Simulation summary

ZrSiO4 (I41/amd), Rh on Zr's site by DD-RSH-CAM (remark: the carriers may be the host's own; a charge may not be stable; a further charge may be stable) => minimum stable charge state -3 e